Simulation summary

Task: estimate the PET-OMAD-S (machine-learned potential) result for SrTa2O6 (P4/mmm) (+2% biaxial strain in the (001) plane).
Answer: energy relative to the unstrained structure 14.33 meV atom⁻¹ and avg. in-plane stress (+ = tension) 8.128 GPa

Task: estimate the PET-OMAD-S+D3(BJ) (machine-learned potential) result for InBr (Cmcm, No. 63) (ε<sub>biax</sub> = -4.5% in the (010) plane).
Answer: energy relative to the unstrained structure 18.35 meV atom⁻¹ and avg. in-plane stress (+ = tension) -2.169 GPa

Task: estimate the rigid-ion Morse (force field) result for BaZnO2 (P3121) (-1.6% biaxial strain in the (10-10) plane).
Answer: energy relative to the unstrained structure 2.773 meV atom⁻¹ and avg. in-plane stress (+ = tension) -1.616 GPa

Q: What does rev-vdW-DF2 give for InSiTe3 (P-31m) (+1% biaxial strain in the (0001) plane, other dimensions held)?
A: The energy relative to the unstrained structure is 1.734 meV atom⁻¹ and the avg. in-plane stress (+ = tension) is 0.914 GPa.

Task: estimate the r2SCAN result for PbHfS<sub>3</sub> (R-3, No. 148) (applied [11-20]–[0001] shear of +2.25%).
Answer: energy relative to the unstrained structure 0.847 meV atom⁻¹ and shear stress 0.481 GPa

Task: estimate the EAM (force field) result for Pt4NiCu5 (P4/mmm) (-1% biaxial strain in the (001) plane) (remark: doubtful: it relaxed to a cell whose proportions differ from the given one's by over 8%).
Answer: energy relative to the unstrained structure 1.121 meV atom⁻¹ and avg. in-plane stress (+ = tension) -1.478 GPa

Q: What does mBEEF give for Ti3InN (Pm-3m) (+2.4% biaxial strain in the (111) plane, other dimensions held)?
A: The energy relative to the unstrained structure is 15.51 meV atom⁻¹ and the avg. in-plane stress (+ = tension) is 6.721 GPa.

Task: estimate the MACE-MPA-0 (machine-learned potential) result for ScZrBi (I4/mmm, No. 139) (-4.5% equibiaxial strain in (110), other strain components zero).
Answer: energy relative to the unstrained structure 66.84 meV atom⁻¹ and avg. in-plane stress (+ = tension) -11.29 GPa

Task: estimate the r2SCAN result for Sc4RhCo2Hg (R-3m) (+2.4% biaxial strain in the (0001) plane) (remark: doubtful).
Answer: energy relative to the unstrained structure 11.12 meV atom⁻¹ and avg. in-plane stress (+ = tension) 4.203 GPa

Q: What does EAM (force field) give for CoCuAuNi2 (P4mm) (-1.6% biaxial strain in the (001) plane)?
A: The energy relative to the unstrained structure is 2.179 meV atom⁻¹ and the avg. in-plane stress (+ = tension) is -1.887 GPa.

Task: estimate the MACE-MPA-0 (machine-learned potential) result for K<sub>4</sub>Ta<sub>3</sub>NbO<sub>12</sub> (Im-3m, No. 229) (ε<sub>biax</sub> = +1% in the (111) plane).
Answer: energy relative to the unstrained structure 2.588 meV atom⁻¹ and avg. in-plane stress (+ = tension) 3.129 GPa

Q: What does PET-OMat-S (machine-learned potential) give for Na2SeS (P63mc) (+0.8% biaxial strain in the (10-10) plane)?
A: The energy relative to the unstrained structure is 0.365 meV atom⁻¹ and the avg. in-plane stress (+ = tension) is 0.306 GPa.